{"compound": "amorphous indium-zinc oxide (1:3 In:Zn)", "system": "In atom (bonded to 5 O; 3.89 Å from the defect) at an O vacancy (charge 0; the missing O was bonded to 4 Zn; nearest metals Zn at 1.2 Å, Zn at 1.5 Å, Zn at 2.6 Å, Zn at 3.0 Å and Zn at 3.0 Å)", "method": "r²SCAN", "remark": "such values missed their lab check, which had only other elements; a learned potential made the glass; it may ionize in a larger cell; includes a lasting rearrangement of the glass", "¹¹⁵In quadrupolar coupling constant C_Q [MHz]": 145, "asymmetry parameter of the nuclear quadrupole interaction": 0.64}
{"compound": "amorphous phase of In-Ga-Zn-O with 2:3:1 cation stoichiometry", "system": "In atom (bonded to 5 O; 3.14 Å from the defect) at an O vacancy (charge 0; the missing O was bonded to 1 In and 2 Ga; nearest metals Ga at 1.6 Å, In at 1.7 Å, Ga at 2.2 Å, Zn at 2.9 Å and In at 3.1 Å)", "method": "LAK on r2SCAN geometries", "remark": "such values missed their lab check, which had only other elements; a learned potential made the glass", "¹¹⁵In quadrupolar coupling constant C_Q [MHz]": 137}
{"compound": "amorphous phase of In-Ga-Zn-O with 2:1:2 cation stoichiometry", "system": "In atom (bonded to 5 O; 3.04 Å from the defect) at interstitial H (charge -1; as a hydroxyl; nearest metals Zn at 2.4 Å, In at 2.5 Å, Zn at 2.6 Å, Zn at 3.0 Å and In at 3.0 Å)", "method": "r²SCAN", "remark": "such values missed their lab check, which had only other elements; a learned potential made the glass; it may ionize in a larger cell; metals trap two of the electrons, and in HSE06 such forms are almost never as stable as charge +1; includes a lasting rearrangement of the glass", "¹¹⁵In quadrupolar coupling constant C_Q [MHz]": 193, "asymmetry parameter of the nuclear quadrupole interaction": 0.36}
{"compound": "amorphous indium-zinc oxide (5:1 In:Zn)", "system": "In atom (bonded to 6 O at 2.17 to 2.33 Å), no defects, quench #6", "method": "r2SCAN with semicore states", "remark": "such values missed their lab check, which had only other elements; a learned potential made the glass", "¹¹⁵In quadrupolar coupling constant C_Q [MHz]": 206}
{"compound": "amorphous phase of In-Ga-Zn-O with 2:1:3 cation stoichiometry", "system": "In atom (bonded to 5 O; 3.68 Å from the defect) at interstitial H (charge -1; as a hydroxyl; nearest metals Zn at 2.5 Å, Zn at 2.5 Å, In at 2.7 Å, Ga at 2.7 Å and Zn at 3.2 Å)", "method": "LAK on r2SCAN geometries", "remark": "such values missed their lab check, which had only other elements; a learned potential made the glass; it may ionize in a larger cell; metals trap two of the electrons, and in HSE06 such forms are almost never as stable as charge +1", "¹¹⁵In quadrupolar coupling constant C_Q [MHz]": -142}
{"compound": "amorphous indium-zinc oxide (2:1 In:Zn)", "system": "In atom (bonded to 5 O; 3.95 Å from the defect) at interstitial H (charge -1; as H on metal; nearest metals Zn at 1.6 Å, Zn at 1.8 Å, Zn at 2.9 Å, In at 2.9 Å and In at 3.1 Å)", "method": "HSE06 on r2SCAN geometries", "remark": "such values missed their lab check, which had only other elements; a learned potential made the glass; usually not the lowest form at this charge", "¹¹⁵In quadrupolar coupling constant C_Q [MHz]": 460}
{"compound": "amorphous indium-gallium oxide (1:1 In:Ga)", "system": "In atom (with a share of the trapped electrons; neighbours O at 2.18, 2.19, 2.22, 2.31 and 2.49 Å; nearest metal Ga at 2.79 Å; 4.82 Å from the defect) at an O vacancy holding one H (charge -1; as H on metal; the missing O was bonded to 1 In and 2 Ga; nearest metals Ga at 1.7 Å, In at 2.0 Å, Ga at 3.0 Å, Ga at 3.5 Å and Ga at 3.5 Å)", "method": "LAK on r2SCAN geometries", "remark": "such values missed their lab check, which had only other elements; a learned potential made the glass; it may ionize in a larger cell; metals trap two of the electrons, and in HSE06 such forms are almost never as stable as charge +1; includes a lasting rearrangement of the glass", "¹¹⁵In quadrupolar coupling constant C_Q [MHz]": -202, "asymmetry parameter of the nuclear quadrupole interaction": 0.54}
{"compound": "amorphous indium-gallium oxide (2:1 In:Ga)", "system": "In atom (bonded to 6 O; 3.58 Å from the defect) at interstitial H (charge -1; as H on metal; nearest metals In at 2.0 Å, In at 2.0 Å, Ga at 3.0 Å, Ga at 3.2 Å and In at 3.5 Å)", "method": "r²SCAN", "remark": "such values missed their lab check, which had only other elements; a learned potential made the glass; usually not the lowest form at this charge; includes a lasting rearrangement of the glass", "¹¹⁵In quadrupolar coupling constant C_Q [MHz]": 166, "asymmetry parameter of the nuclear quadrupole interaction": 0.29}
{"compound": "amorphous In-Ga-Zn oxide (In:Ga:Zn = 5:1:3)", "system": "In atom (neighbours O at 2.07, 2.09, 2.09, 2.16 and 2.24 Å; nearest metal Zn at 2.98 Å; 2.87 Å from the defect) at interstitial H (charge +1; as a hydroxyl; nearest metals Ga at 2.5 Å, In at 2.6 Å, In at 2.6 Å, In at 2.9 Å and In at 3.1 Å)", "method": "LAK on r2SCAN geometries", "remark": "such values missed their lab check, which had only other elements; a learned potential made the glass", "¹¹⁵In quadrupolar coupling constant C_Q [MHz]": 183, "asymmetry parameter of the nuclear quadrupole interaction": 0.78}
{"compound": "amorphous phase of In-Ga-Zn-O with 1:3:6 cation stoichiometry", "system": "In atom (bonded to 6 O at 2.11 to 2.32 Å), no defects, quench #6", "method": "r2SCAN with semicore states", "remark": "such values missed their lab check, which had only other elements; a learned potential made the glass; the sign means little, as η is near 1", "¹¹⁵In quadrupolar coupling constant C_Q [MHz]": -171}
{"compound": "amorphous indium-gallium oxide (1:2 In:Ga)", "system": "In atom (bonded to 5 O; to 6 O without the defect; 2.72 Å from the defect) at an O vacancy holding one H (charge +1; as H on metal; the missing O was bonded to 1 In and 3 Ga; nearest metals Ga at 1.9 Å, Ga at 1.9 Å, Ga at 2.4 Å, In at 2.7 Å and Ga at 3.2 Å)", "method": "LAK on r2SCAN geometries", "remark": "such values missed their lab check, which had only other elements; a learned potential made the glass", "¹¹⁵In quadrupolar coupling constant C_Q [MHz]": 226}
{"compound": "amorphous phase of In-Ga-Zn-O with 10:1:1 cation stoichiometry", "system": "In atom (bonded to 5 O at 2.08 to 2.24 Å), no defects, quench #5", "method": "r2SCAN with semicore states", "remark": "such values missed their lab check, which had only other elements; a learned potential made the glass", "¹¹⁵In quadrupolar coupling constant C_Q [MHz]": 242}
{"compound": "amorphous phase of In-Ga-Zn-O with 4:1:1 cation stoichiometry", "system": "In atom (bonded to 5 O; 3.63 Å from the defect) at an O vacancy with one H 4.1 Å away (charge -1; as H on metal; the missing O was bonded to 3 In and 1 Ga; the metals nearest to the vacant site are In at 1.6 Å, In at 1.7 Å, In at 2.5 Å, In at 3.3 Å and In at 3.4 Å)", "method": "HSE06 on r2SCAN geometries", "remark": "such values missed their lab check, which had only other elements; a learned potential made the glass; it may ionize in a larger cell; metals trap two of the electrons, and in HSE06 such forms are almost never as stable as charge +1", "¹¹⁵In quadrupolar coupling constant C_Q [MHz]": -191}
{"compound": "amorphous indium-gallium oxide (3:1 In:Ga)", "system": "In atom (bonded to 6 O; 3.68 Å from the defect) at an O vacancy (charge 0; the missing O was bonded to 2 In and 1 Ga; nearest metals In at 1.6 Å, Ga at 1.6 Å, In at 2.3 Å, In at 3.2 Å and Ga at 3.5 Å)", "method": "HSE06 on r2SCAN geometries", "remark": "such values missed their lab check, which had only other elements; a learned potential made the glass", "¹¹⁵In quadrupolar coupling constant C_Q [MHz]": -380}
{"compound": "amorphous phase of In-Ga-Zn-O with 1:1:2 cation stoichiometry", "system": "In atom (bonded to 5 O; 2.70 Å from the defect) at interstitial H (charge +1; as a hydroxyl; nearest metals Ga at 2.5 Å, Zn at 2.6 Å, Ga at 2.7 Å, In at 2.7 Å and In at 2.8 Å)", "method": "LAK on r2SCAN geometries", "remark": "such values missed their lab check, which had only other elements; a learned potential made the glass; includes a lasting rearrangement of the glass", "¹¹⁵In quadrupolar coupling constant C_Q [MHz]": 295}
{"compound": "amorphous indium-zinc oxide (1:2 In:Zn)", "system": "In atom (bonded to 5 O at 2.10 to 2.20 Å), no defects, quench #6", "method": "r2SCAN with semicore states", "remark": "such values missed their lab check, which had only other elements; a learned potential made the glass; the sign means little, as η is near 1", "¹¹⁵In quadrupolar coupling constant C_Q [MHz]": -108}